DFT results

Crystal; Space group; Functional; Site-averaged Ag spin moment (incl. induced contributions) [Bohr magnetons]; Site-averaged Cr spin moment (incl. induced contributions) [Bohr magnetons]
AgCrTeO6; Cc; r²SCAN; 0.70; 1.88